Computed values

Formula  Symmetry  Theory  Mean distance from Bi to its 6 nearest neighbours [Å]
K2Li4BiAs  Pmm2  DFT-HSE06  2.822